Simulation summary

RPBE//rev-vdW-DF2 predicts that the surface reaction H$_2$_ads + Cl_ads → HCl_ads + H_ads on Ru(0001) (remark: probably too high; only an estimate, as no saddle converged; the top lies below the separated reactants or products) has an energy barrier measured from the isolated adsorbed reactants of 1.10 eV. r2SCAN+rVV10//rev-vdW-DF2 gives the reaction CH2C(CH)CH2* + O* → CH2C(C)CH2* + OH* on Mo(111) (remark: the same calculation in rev-vdW-DF2 missed its lab check) an energy barrier measured from the isolated adsorbed reactants of 0.87 eV. RPBE//rev-vdW-DF2 predicts that the reaction Ir(acac)(CO)2* + O* → Ir(acac)(CO)* + CO2* on Ir(211) (acac: acetylacetonate) (remark: only an estimate, as no saddle converged) has an energy barrier measured from the isolated adsorbed reactants of 1.97 eV. RPBE//rev-vdW-DF2 predicts that conversion of surface-bound cyclo[C(CHCH)CCHCHCH] to cyclo[C(CCH)CCHCHCH] by O adatoms, with OH* as co-product, on Rh(211) has an energy barrier measured from the isolated adsorbed reactants of 1.48 eV.